First-principles data

compound	symmetry	case	functional	remark	formation enthalpy [eV]
SnC	R3m, No. 160	neutral vacancy on the Sn sublattice (site 2 of 4), 32-atom cell, C-rich	PBE+D3(BJ)	doubtful: it includes the strain energy of another functional's geometry	3.83
NdLaTe6	-	neutral vacancy on the Nd sublattice in a sheet, 32-atom cell, from the pure elements	PBEsol	doubtful	6.12
SnGe3Si2N8	Pm	neutral Sn-on-Ge antisite (site 1 of 3), 42-atom cell, from the pure elements	LDA	doubtful: it includes the strain energy of another functional's geometry	0.71
pyrite-type RuS2	Pa-3, No. 205	neutral S on the Ru site, 24-atom cell, Ru-rich	LDA	doubtful: it includes the strain energy of another functional's geometry	5.86
ordered Mg0.5Zn0.5Al2O4	F-43m, No. 216	neutral vacancy on the O sublattice (next to 3 Al and 1 Mg), 28-atom cell, from the pure elements	PBEsol	doubtful	6.79
ordered Cd0.5Zn0.5SnO3	R3, No. 146	neutral vacancy on the Sn sublattice (site 2 of 2), 40-atom cell, from the pure elements	PBE	-	9.47
ordered ZnS0.75Se0.25	P3m1, No. 156	neutral S on the Se site, 32-atom cell, from the pure elements	PBEsol	doubtful: it includes the strain energy of another functional's geometry	-0.24
Sn4S7Se	P1	neutral Se-on-Sn antisite (site 3 of 4), 24-atom cell, from the pure elements	r²SCAN+D3(BJ)	-	2.65